Simulation summary

Crystal  Symmetry  Case  Functional  Remark  Result
Y2ScGaN4  C2/m  -  DFT-LDA  -  reciprocal of the direction-averaged inverse hole effective mass 0.497 mₑ
Hf-Ru-Zn compound Hf4Ru5Zn  No. 123  -  PET-MAD-S 1.6 (machine-learned potential)  -  C44 70.33 GPa; ν_H 0.264; aggregate compressional wave velocity V_P 4.646 km/s; v_t (polycrystal) 2.630 km/s; Debye temperature (elastic) 343.9 K
SnGe2SSe2  No. 44  -  SOGGA11  doubtful: it relaxed to a cell whose proportions differ from the given one's by over 8%  cell volume per atom 22 Å3/atom
Si2GeSn  Pmm2  -  GGA-PBEsol  -  cell volume per atom 24 Å3/atom
Pd-Cu-Ag-Sn compound Pd4CuAgSn2  No. 129  -  GGA-PBEsol  -  formation enthalpy -0.4 eV/atom
Hf2CSe MAX phase  -  +1.6% biaxial strain in the (0001) plane  r2SCAN meta-GGA  -  cell volume per atom 16 Å3/atom
In3BiTe2  I4/mmm  -  MACE-MPA-0 (machine-learned potential)  -  modulus of rigidity (Hill average) 14.87 GPa; Young's modulus (Voigt–Reuss–Hill average) 39.46 GPa; C11 55.02 GPa; C12 38.32 GPa; C13 18.95 GPa; C33 78.41 GPa
bismuth selenide (Bi2Se3)  No. 114  -  HSE06 hybrid DFT  -  E_onset (α = 10 μm⁻¹) 2.070 eV; reflectivity R(λ = 589 nm) 43.16 %; index of refraction n for 589 nm light 4.753; optical extinction coefficient at a wavelength of 589 nm 0.592; index of refraction n for 193 nm light 0.914; optical extinction coefficient at a wavelength of 193 nm 1.922
InGaAl2P2SbAs  Cm  -1% biaxial strain in the (010) plane  r2SCAN meta-GGA  -  unit-cell parameter a 15.07 Å; unit cell dimension b 4.094 Å; unit-cell parameter c 7.015 Å; density 4.304 g/cm³; avg. NN distance r_NN 2.457 Å; d_min(Ga–first shell) 2.444 Å
Ru-Ir-Co compound Ru3Ir3Co  No. 8  spins parallel  BLYP  -  net spin moment 0.3 μB per atom
barium zinc phosphide (BaZn2P2)  No. 164  -  GGA-PBEsol  -  bulk modulus K 67 GPa
Hf2Zr2S5Se3  No. 6  +1.5% shear strain between [100] and [010]  rev-vdW-DF2  -  reciprocal of the direction-averaged inverse hole effective mass 0.259 mₑ; energy relative to the unstrained structure 0.842 meV atom⁻¹; shear stress 0.771 GPa
MgZnLa2Ge2  Immm  -  HSE06 hybrid DFT  -  bulk modulus K 60 GPa
molybdenum hafnium tantalum carbide (Mo3Hf2Ta3C8)  No. 10  -  GGA-PBEsol  -  formation enthalpy -0.5 eV/atom
Nb-Ir-Pd compound Nb5Ir4Pd  No. 123  -  PET-MAD-S 1.6 (machine-learned potential)  -  cell volume per atom 16 Å3/atom
Ca-Li-In-Al compound Ca2LiIn3Al4  No. 115  -  rVV10+SOC  doubtful  average DOS within approximately ±0.2 eV of the Fermi level 0.238 states/eV per atom